DFT results

YPt2Zn (P4/mmm)
functional: optB88-vdW
density of states within about 0.4 eV of the Fermi level: 0.257 states/eV per atom

Zr₄NbZn₃ (P4/mmm, tetragonal), Na_Zr defect (next to 4 Nb, 4 Zn and 6 Zr), 25% Na
functional: WC
density of states within about 0.4 eV of the Fermi level: 0.856 states/eV per atom